Within revTPSS, 211 MAX phase Ta2AlC (remark: without LO-TO splitting) is found to have a maximum zone-center phonon frequency (no LO-TO splitting) of 685 cm⁻¹.

Within PBE0, cobalt fluoride [P42/mnm] is found to have a computed band-gap energy of 5.85 eV.